Computed values

- TlInS (P3m1): DFT-LDA (remark: doubtful: it includes the strain energy of another functional's geometry) energy relative to the composition-weighted average of In2S and Tl2S in their P-3m1 forms -4.387 meV/atom